NiAl<sub>2</sub>O<sub>4</sub> (space group I4<sub>1</sub>/amd, tetragonal)
functional: r2SCAN
remark: doubtful: the run may have ended in a false, metastable or unconverged electronic or spin state
D(E) averaged from about 0.4 eV below to about 0.4 eV above E<sub>F</sub>: 0.125 states/eV per atom